1. RuMn3Ag2 (Pm, No. 6): DFT-PBEsol net moment 0.6 μB per atom
2. TiMnCoPt (Pmmm, No. 47): PBEsol+SOC net moment 0.8 μB per atom